At the r2SCAN on r2SCAN+rVV10 geometries level, a surface O atom (bonded to H and Ga, and to Hf of the adsorbate; 0.7 Å below the adsorbate-free surface's top heavy atom) beside intact adsorbed HfCl4 on amorphous InGaZnO4 with 6.9 OH per nm² (coverage 0.86 per nm²) (remark: one small patch, and a learned potential made the glass; the surface is metastable, as it has a lower form; a bond of the surface opens) shows an atoms-in-molecules (AIM) charge on O in the ground state of -1.35 e and a Bader charge on core-ionised O, counting the hole's positive charge of -0.84 e.

At the r2SCAN on r2SCAN+rVV10 geometries level, a surface O atom (bonded to H and 2 Al, and to Al of the adsorbate; donating 2 H bonds to O; 0.2 Å above the adsorbate-free surface's top heavy atom) beside intact adsorbed AlMe3 on hydroxylated α-Al2O3(0001) surface with 15.3 bridging OH groups per nm² (adsorbed at an areal density of 0.73/nm²) shows an atoms-in-molecules (AIM) charge on O in the ground state of -1.56 e and a Bader charge on core-ionised O, counting the hole's positive charge of -1.00 e.